Y3IrPdAgIn3 [P-6]
functional: r2SCAN
EFG tensor eigenvalue V_zz for Y: 5.57 ×10²¹ V/m²
EFG asymmetry parameter η at the Y site: 0.44
EFG tensor eigenvalue V_zz for Pd: 15.7 ×10²¹ V/m²
EFG asymmetry parameter η at the Pd site: 0.00
magnitude of the Pd quadrupole coupling constant: 251 MHz
highest Pd NQR frequency: 75.4 MHz

C5H5AgN2O2 [P21/c, monoclinic]
functional: r²SCAN+rVV10
elastic stiffness C44: 9.3 GPa
elastic stiffness C55: 20.7 GPa
elastic stiffness C66: 8.3 GPa
elastic stiffness C15: 22.4 GPa
elastic stiffness C25: 7.7 GPa
elastic stiffness C35: 9.8 GPa